Calculated properties

Sr<sub>3</sub>Mg<sub>2</sub>In<sub>3</sub> (Cmcm, orthorhombic); r²SCAN; reflectivity at 450 nm 46 %; reflectivity at 550 nm 60 %; reflectivity at 633 nm 63 %; reflectivity at 650 nm 62 %
MgTcBr<sub>6</sub> (P-31m, trigonal); r2SCAN+rVV10; n-type DOS effective mass 4.1 m_0; 300 K effective density of conduction-band states N<sub>C</sub> 2.1e+20 cm⁻³; ΔE to next CB (same spin) 0.11 eV; effective hole mass 2.9 m_0; density-of-states mass m<sub>d</sub>* for holes 3.3 m_0; effective valence band density of states (300 K) 1.5e+20 cm⁻³
TiVSnC (P-3m1, trigonal); r²SCAN; cell volume per atom 14.2 Å3/atom
Ce<sub>2</sub>CoRu<sub>3</sub> (R-3m, rhombohedral); r²SCAN; real part of the dielectric constant at a wavelength of 633 nm -6.7; imaginary dielectric function ε<sub>2</sub>(633 nm) 36
BiInGa<sub>2</sub>S<sub>6</sub> (C2/c, monoclinic); r²SCAN; m<sub>e</sub>* along a 0.53 m_0; conduction-band effective mass normal to the (001) plane 1.1 m_0; electron effective mass m<sub>e</sub>* along the b direction 1.1 m_0
Ba<sub>2</sub>MgZrSe<sub>5</sub> (Cmc2<sub>1</sub>, orthorhombic); r2SCAN+rVV10; avg. Bader vol. (Ba) 26.8 Å^3; avg. Bader vol. (Mg) 6.6 Å^3; avg. Bader vol. (Zr) 14.1 Å^3; avg. Bader vol. (Se) 36.3 Å^3
Y<sub>4</sub>NiAu<sub>3</sub> (Pmm2, orthorhombic); r²SCAN; resistivity × MFP, worst axis 30.9 ×10⁻¹⁶ Ω m²
alpha-Hg3S2Cl2 (I213); r2SCAN with spin–orbit coupling; energy separation of the spin-split valence bands 40 meV; conduction-band spin splitting 0.00 meV
Au<sub>5</sub>Sn<sub>7</sub> (C2/m, monoclinic); r²SCAN; free-carrier plasma energy without interband screening 5.43 eV; lowest of the three principal unscreened plasma energies 4.45 eV; lowest volume plasmon energy E<sub>p</sub> 11.16 eV; plasmonic figure of merit −ε′/ε″ at 633 nm 1.2; fraction of incident sunlight absorbed by an opaque specimen 19 %; visible transmittance T<sub>vis</sub> at a film thickness of 10 nm 16 %
CaNi<sub>2</sub>Sb<sub>2</sub> (I4/mmm, tetragonal); r²SCAN; real part of the dielectric constant at a wavelength of 633 nm 2.4; imaginary dielectric function ε<sub>2</sub>(633 nm) 14
CH4LiO3P (P21/c); HSE; calculated E<sub>g</sub>^dir 7.77 eV; calculated E<sub>g</sub> (with SOC) 7.59 eV
Sr<sub>3</sub>Al<sub>4</sub>O<sub>9</sub> (P-1, triclinic); GW (G0W0 from r2SCAN); calculated bandgap 6.74 eV